First-principles data

At the PBEsol on HSE06 geometries level, the carbon–vacancy complex (C_Si–V_Si) in Si (charge +1, spin 1/2, about C3v symmetry, nucleus: Si with 4 Si at 2.35 to 2.38 Å, 3.4 Å from the atom with the most spin, mean of 3 alike) (remark: sensitive to the k-mesh; the isotropic part lacks core polarization) shows a ²⁹Si isotropic hyperfine coupling constant of -22.9 MHz and an anisotropic ²⁹Si hyperfine constant b (A∥ = a + 2b) of -5.22 MHz.
According to r²SCAN with a full core hole, an O atom (neighbours In at 2.12 Å (which has 5 O), In at 2.19 Å (5 O), In at 2.38 Å (5 O)) in low-density amorphous InGaZnO4 (4.75 g/cm³) (pristine structure from quench run 3, 1 eV line broadening, absolute energy scale set by the measured peak of ZnO) (remark: not checked against measurements; a learned potential made the glass) has an oxygen K-edge photoabsorption cross section at peak 1 of 2 of 1.15 Mb and an O K-edge absorption cross section at the 2nd of 2 peaks of 0.64 Mb.
According to rev-vdW-DF2//r²SCAN+rVV10, the reaction MoOCl4 → MoOCl3* + Cl* (opening one of the surface's Si-O bonds) on a-SiO2 (4.1 Si-CH3/nm²) (1.45 nm² periodic slab model) (remark: r2SCAN+rVV10 missed its lab check on barriers; a higher saddle may lie on the way; may include the release of crowding strain; one patch of a glass that a learned potential made; the slab may have a lower form) has an activation barrier relative to the adsorbed state of 1.30 eV and a ΔE_TS (vs. separated reactants) of 0.79 eV.
At the transition-state theory on rev-vdW-DF2//r²SCAN+rVV10 level, the reaction MoO2Cl2 → MoOCl2* + O* at a full inhibitor layer of N,N-dimethylaniline (bound by PhNMe2 → C8H10N* + ½ H2; 2.0 per nm²) on bare Mo(110) (1.54 nm² cell, gas at 10 Pa) (remark: not checked against measurements; an unconfirmed saddle; the product can fall back, so it assumes a further step that takes 1 s; with estimated vibrations) shows a log10 of the net rate per site in s⁻¹ at 250 °C, ignoring competing reactions of -4.6, a log10 of the net rate per site in s⁻¹ at 400 °C, ignoring competing reactions of -3.6 and a log10 of the net rate per site in s⁻¹ at 550 °C, ignoring competing reactions of -3.0.